First-principles data

Within DFT (LDA), EuCuP [#194] (at the lattice parameters of BaCuP) is found to have a computed band gap of 0.00 eV.
Li₂BiNbO₆ [#146] was studied in MACE-MPA-0 (machine-learned potential) (remark: without LO-TO splitting), where its top optical phonon equals 675 cm⁻¹.
ScAlNb₂O₈ [#21] ((010)-plane biaxial strain: +3.6%, cell clamped out of plane) was studied in DFT-r2SCAN (remark: doubtful), where its mean electron mass equals 0.56 electron masses.
NaCaBO₃ [#15] was studied in DFT-PBEsol (remark: doubtful), where its hole mass (harmonic mean over directions) equals 2.078 m_e.
Within GFN1-xTB (tight binding), TiO [Fm-3m] is found to have a density of states within about 0.2 eV of the Fermi level of 3.461 states/eV per atom, a mean Fermi velocity of 1.252 10⁵ m/s and an energy relative to the C2/m structure of 344.5 meV/atom.
alpha-CTa₂ was studied in DFT-PBEsol, where its resistivity times mean free path, ρλ (along c) equals 20.57 10⁻¹⁶ Ω m², its Poisson's ratio (Hill average) equals 0.271, its longitudinal speed of sound in a polycrystal equals 5.572 km/s, its transverse speed of sound in a polycrystal equals 3.125 km/s and its elastic Debye temperature equals 433.4 K.
A two-dimensional structure of NbMoS₄ (uniaxially strained in-plane by +1%, normal to a shortest lattice vector) was studied in DFT-PBEsol, where its lattice constant a equals 3.225 Å, its lattice constant b equals 5.665 Å, its mean distance to the nearest neighbour equals 2.412 Å, its height between the outermost atoms equals 3.106 Å, its shortest distance from Mo to its first shell of neighbours equals 2.407 Å and its longest distance from Mo to its first shell of neighbours equals 2.408 Å.
CoCu₂Ni [#65] was studied in PET-OMat-S (machine-learned potential), where its energy of formation equals 0.13 eV per atom.
BaAl2HfO6 [R32] was studied in HSE06@PBE, where its computed smallest direct gap equals 5.072 eV.
Within DFT-PBEsol, Hf₃Al₅ [#47] is found to have a volume of 17.6 Å³ per atom.
RuNiCuAl [#99] was studied in DFT-PBEsol, where its lowest optical phonon at the zone centre (negative if imaginary) equals 173.0 cm⁻¹.
Within DFT (LDA), BaPd₅ [#191] (remark: without LO-TO splitting) is found to have a top optical phonon of 240 cm⁻¹.
Within DFT-PBEsol, Fe₂Co₃Ag₃ [#99] (+1.5% strain applied along the [001] axis) is found to have a lattice constant a of 3.799 Å, a lattice constant c of 7.319 Å, a density of 9.622 g/cm³, a mean distance to the nearest neighbour of 2.507 Å, a shortest distance from Co to its first shell of neighbours of 2.398 Å and a longest distance from Co to its first shell of neighbours of 2.734 Å.
Within DFT-PBEsol, CuMg₄P₃ [#187] (at p = 1 GPa) is found to have a lattice constant a of 4.465 Å, a lattice constant c of 8.405 Å, a density of 2.902 g/cm³, a mean distance to the nearest neighbour of 2.518 Å and a mean distance from the Mg site to its first shell of neighbours of 2.760 Å.
Within PBE0, Li₂ZnTiH₈ [#2] (+1.5% strain applied along the [001] axis) is found to have a computed smallest direct gap of 3.120 eV.
Within rigid-ion Morse (force field), MgNiTi₂O₆ [#146] (biaxially strained by +2% in the (0001) plane) is found to have a volume of 10.8 Å³ per atom.
C15 ZrW₂ (+2.4% strain applied along the [111] axis) was studied in DFT-r2SCAN, where its density of states within about 0.2 eV of the Fermi level equals 0.411 states/eV per atom.
Hg4SSe3 [P3m1] (-1.2% biaxial strain in the (0001) plane) was studied in PET-OMAD-S (machine-learned potential), where its volume equals 27.5 Å³ per atom.
Within GW (G0W0 from PBE), HgMgS₂ [#156] (-2% strain applied along the [0001] axis) is found to have a computed smallest direct gap of 1.405 eV.
HfZr₂TiO₈ [#111] ((001)-plane biaxial strain: +1.5%, cell clamped out of plane) was studied in DFT-PBE, where its energy relative to the unstrained cell equals 6.798 meV/atom and its mean in-plane stress, positive in tension equals 6.735 GPa.
Within DFT-PBE, Fe₂Pd₃Ag₃ [#99] is found to have a volume of 15.7 Å³ per atom.
Within DFT (LDA), HfN [#194] (remark: doubtful) is found to have a mean Fermi velocity of 5.065 10⁵ m/s.
Within DFT-PBEsol, MgCd₂ZnO₄ [#8] (at p = 15 GPa) is found to have a density of 7.514 g/cm³, a mean distance to the nearest neighbour of 2.140 Å, a shortest distance from Zn to its first shell of neighbours of 2.101 Å, a longest distance from Zn to its first shell of neighbours of 2.134 Å and a change in volume of -25.18 %.
Within DFT-PBE, a two-dimensional structure of GaS (+2.4% in-plane biaxial strain) (remark: without LO-TO splitting) is found to have a top optical phonon of 341 cm⁻¹.